OFR2 gives Ni5Al3 (space group Cmmm, #65) (biaxial ε_∥ = +2%, (010) plane) a density of states within about 0.2 eV of the Fermi level of 0.466 states/eV per atom, an energy relative to the unstrained cell of 6.186 meV/atom and a mean in-plane stress, positive in tension of 4.416 GPa.